With MACE-MPA-0+D3(BJ) (machine-learned potential), we obtain for Ga3BP4 in P-4m2 an E_form of -0.3 eV atom⁻¹.